DFT results

DFT-r2SCAN predicts that NaCuTe [I41md] has an electronic dielectric permittivity ε_el (r2SCAN meta-GGA) of 7.58.

DFT-HSE06 predicts that BaYbS2 [R-3m] has a theoretical minimum direct band gap of 0.87 eV.

r2SCAN+rVV10 predicts that a (100)-oriented Zr15Ag2Hg2Sb surface [P42/m] has a surface formation energy of 1.98 J/m2.

r2SCAN+U predicts that NaHgVO4 [Imma] has a net spin moment of 0.00 μB/atom.

DFT-HSE06 predicts that AlOCl [Pmmn] has a theoretical E_gap of 7.42 eV.

DFT-HSE06 predicts that Sr3As2O4F4 [P21/c] has a theoretical minimum direct band gap of 5.29 eV, a crystallographic density D_x of 4.11 g cm⁻³ and a formation energy with respect to competing phases of 16 meV atom⁻¹.

DFT-r2SCAN predicts that Ni7RhAs7Se8S [P1] has a net spin moment of 0.00 μB/atom.

DFT-r2SCAN predicts that a (001)-oriented KAgAl3 surface [I4mm] has a surface formation energy of 0.59 J/m2.

DFT-r2SCAN predicts that CaTcSiO5 [C2/c] has a bulk modulus K of 133 GPa.

DD-RSH-CAM with spin-orbit coupling gives ZnSiTeO6 [P312] a theoretical E_gap of 6.19 eV.

DFT-r2SCAN gives V(Be) (q = 0) in Be2TeSe [I-42d] a change in total cell magnetization due to one vacancy of 1.66 Bohr magnetons.

DFT-r2SCAN predicts that Zn2SnSiAs4 [I-4] has a net spin moment of 0.00 μB/atom.

DFT-r2SCAN predicts that a (41-50)-oriented SrNiO2 surface [R-3] (spin polarisation off) has a surface formation energy of 0.67 J/m2.

DFT-r2SCAN predicts that Mg3GaN [Pm-3m] has a bulk modulus K of 81 GPa.

r2SCAN+rVV10 predicts that Na7Mg8CdOF23 [Pm] has a formation energy per atom of -3.46 eV/atom.

DFT-r2SCAN gives the (101) surface of Th3Ta2N7 [I4/mmm] (remark: perhaps lowered by a distortion) a surface formation energy of 1.18 J/m2.